Simulation summary

r²SCAN+rVV10 predicts that rhombohedral Bi₂Au₃KRb₂ (space group R3̄m, No. 166) has an electron density-of-states effective mass of 0.47 m₀, an effective density of states in the conduction band at 300 K of 8.1e+18 per cm³, an energy separation between the two lowest conduction bands of 0.79 eV, a hole mass of 0.52 m₀, a hole density-of-states effective mass of 3.0 m₀ and an effective DOS Nv (T = 300 K) of 1.3e+20 per cm³.
r²SCAN+rVV10 gives monoclinic TlNa₂RbI₄ (space group P2/m, No. 10) an electron density-of-states effective mass of 1.1 m₀, an effective density of states in the conduction band at 300 K of 2.9e+19 per cm³, an energy separation between the two lowest conduction bands of 0.43 eV, a hole mass of 1.3 m₀, a hole density-of-states effective mass of 2.9 m₀ and an effective DOS Nv (T = 300 K) of 1.3e+20 per cm³.
r2SCAN meta-GGA predicts that cubic ZrRaO₃ (space group Pm3̄m, No. 221) has an electron density-of-states effective mass of 1.8 m₀, an effective density of states in the conduction band at 300 K of 6e+19 per cm³, an energy separation between the two lowest conduction bands of 0.00 eV, a hole mass of 2.2 m₀, a hole density-of-states effective mass of 9.6 m₀ and an effective DOS Nv (T = 300 K) of 7.4e+20 per cm³.
r2SCAN meta-GGA gives monoclinic Er₂Na₂B₂TeO₁₀ (space group P2₁/c, No. 14) an electron density-of-states effective mass of 0.69 m₀, an effective density of states in the conduction band at 300 K of 1.4e+19 per cm³, an energy separation between the two lowest conduction bands of 0.62 eV, a hole mass of 14 m₀, a hole density-of-states effective mass of 18 m₀ and an effective DOS Nv (T = 300 K) of 1.9e+21 per cm³.
r2SCAN meta-GGA predicts that Li4RhOsO6 (space group C2) has an electron density-of-states effective mass of 7.0 m₀, an effective density of states in the conduction band at 300 K of 4.6e+20 per cm³, an energy of the next same-spin conduction band above the lowest conduction band of 0.20 eV, a hole mass of 13 m₀, a hole density-of-states effective mass of 8.6 m₀ and an effective DOS Nv (T = 300 K) of 6.4e+20 per cm³.
r²SCAN+rVV10 predicts that rhombohedral Rb₈HBr₃Cl₄ (space group R3̄m, No. 166) has an electron density-of-states effective mass of 0.62 m₀, an effective density of states in the conduction band at 300 K of 1.2e+19 per cm³, an energy separation between the two lowest conduction bands of 0.71 eV, a hole mass of 31 m₀, a hole density-of-states effective mass of 17 m₀ and an effective DOS Nv (T = 300 K) of 1.8e+21 per cm³.
r²SCAN+rVV10 predicts that monoclinic C₄H₄N₄O (space group P2₁/c, No. 14) has an electron density-of-states effective mass of 11 m₀, an effective density of states in the conduction band at 300 K of 9.5e+20 per cm³, an energy separation between the two lowest conduction bands of 0.00 eV, a hole mass of 15 m₀, a hole density-of-states effective mass of 15 m₀ and an effective DOS Nv (T = 300 K) of 1.5e+21 per cm³.
r2SCAN meta-GGA predicts that Li4Dy3ScS8 (space group R-3m) has an electron density-of-states effective mass of 0.63 m₀, an effective density of states in the conduction band at 300 K of 1.3e+19 per cm³, an energy separation between the two lowest conduction bands of 0.06 eV, a hole mass of 0.95 m₀, a hole density-of-states effective mass of 2.8 m₀ and an effective DOS Nv (T = 300 K) of 1.2e+20 per cm³.
r2SCAN meta-GGA predicts that monoclinic RaTiP₂O₈ (space group C2/m, No. 12) has an electron density-of-states effective mass of 5.0 m₀, an effective density of states in the conduction band at 300 K of 2.8e+20 per cm³, an energy separation between the two lowest conduction bands of 0.17 eV, a hole mass of 2.7 m₀, a hole density-of-states effective mass of 4.1 m₀ and an effective DOS Nv (T = 300 K) of 2.1e+20 per cm³.
r2SCAN meta-GGA gives Mg2ScCr3S8 (space group R-3m) an electron density-of-states effective mass of 3.6 m₀, an effective density of states in the conduction band at 300 K of 1.7e+20 per cm³, an energy of the next same-spin conduction band above the lowest conduction band of 0.04 eV, a hole mass of 2.9 m₀, a hole density-of-states effective mass of 7.6 m₀ and an effective DOS Nv (T = 300 K) of 5.3e+20 per cm³.
r²SCAN+rVV10 predicts that tetragonal VNbCu₆Te₈ (space group P4̄2m, No. 111) has an electron density-of-states effective mass of 2.1 m₀, an effective density of states in the conduction band at 300 K of 7.5e+19 per cm³, an energy separation between the two lowest conduction bands of 0.06 eV, a hole mass of 0.56 m₀, a hole density-of-states effective mass of 1.0 m₀ and an effective DOS Nv (T = 300 K) of 2.6e+19 per cm³.
r2SCAN meta-GGA predicts that orthorhombic SiO₂ (space group C222₁, No. 20) has an electron density-of-states effective mass of 0.55 m₀, an effective density of states in the conduction band at 300 K of 1e+19 per cm³, an energy separation between the two lowest conduction bands of 2.04 eV, a hole mass of 2.8 m₀, a hole density-of-states effective mass of 6.4 m₀ and an effective DOS Nv (T = 300 K) of 4e+20 per cm³.
r2SCAN meta-GGA predicts that zinc-blende AlAs has an electron density-of-states effective mass of 0.77 m₀, an effective density of states in the conduction band at 300 K of 1.7e+19 per cm³, an energy separation between the two lowest conduction bands of 0.88 eV, a hole mass of 0.51 m₀, a hole density-of-states effective mass of 2.0 m₀ and an effective DOS Nv (T = 300 K) of 7.2e+19 per cm³.
r²SCAN+U predicts that monoclinic BaV₂O₁₀P₂ (space group P2₁/c, No. 14) has an electron density-of-states effective mass of 11 m₀, an effective density of states in the conduction band at 300 K of 9.3e+20 per cm³, an energy of the next same-spin conduction band above the lowest conduction band of 0.00 eV, a hole density-of-states effective mass of 20 m₀, an effective DOS Nv (T = 300 K) of 2.2e+21 per cm³ and an energy offset ΔE to the next same-spin valence band of 0.00 eV.
r2SCAN meta-GGA gives trigonal Hg₂PbCs₃F₉ (space group P3̄m1, No. 164) an electron density-of-states effective mass of 0.46 m₀, an effective density of states in the conduction band at 300 K of 7.8e+18 per cm³, an energy separation between the two lowest conduction bands of 2.52 eV, a hole mass of 0.81 m₀, a hole density-of-states effective mass of 1.3 m₀ and an effective DOS Nv (T = 300 K) of 3.6e+19 per cm³.
r²SCAN+U+rVV10 gives LiVH4P4O14 (space group P-1) an electron density-of-states effective mass of 22 m₀, an effective density of states in the conduction band at 300 K of 2.6e+21 per cm³, an energy of the next same-spin conduction band above the lowest conduction band of 1.23 eV, an effective hole mass in the layer plane of 42 m₀, a hole density-of-states effective mass of 20 m₀ and an effective DOS Nv (T = 300 K) of 2.2e+21 per cm³.